{"compound": "the product complex of the gas-phase ligand exchange Mo((CH3)3CN)2Cl2 + AlH3 → MoH((CH3)3CN)2Cl + AlH2Cl", "system": "singlet", "method": "ωB97X-D3(BJ)", "MBO of the extra N–Al bond between the two reactants": 0.66, "total Hirshfeld charge of the reactant 1 fragment [e]": 0.02}